Computed values

Crystal; Symmetry; System; Functional; Remark; Surface energy [J/m²]
NbSn₂; No. 70; (010)-oriented surface, t_film = 4.9 Å; PBE; doubtful: it includes the strain energy of another functional's geometry; 0.98
Cs₂PtC₂; No. 164; (112̄0)-oriented surface, t_film = 11.5 Å; PBEsol; -; 0.32